| Formula | Symmetry | Functional | Spectral position of the reflectivity minimum [nm] | dip reflectance [%] |
|---|---|---|---|---|
| Ta8Mo | I4/mmm | r²SCAN | 560 | 43 |
| Ag2AuIn | I4/mmm | r²SCAN | 670 | 79 |
| LaMgAuGa2 | Imm2 | r²SCAN | 400 | 53 |
| Hf4AlGe | P4/mcc | r²SCAN | 600 | 43 |
| HfTa4Nb3 | P4/mmm | r²SCAN | 530 | 41 |
| Ca2Ga2Ge | C2/m | r²SCAN | 700 | 51 |
| Sc2CrAlC | P4/mmm | r²SCAN | 500 | 41 |
| Sc4Ir2Ga | R-3m | r²SCAN | 420 | 38 |